First-principles data

formula  symmetry  functional  lowest optical phonon at the zone centre (negative if imaginary) [cm⁻¹]
Co1 Ge3 La1  I4mm  DFT-PBEsol  111.9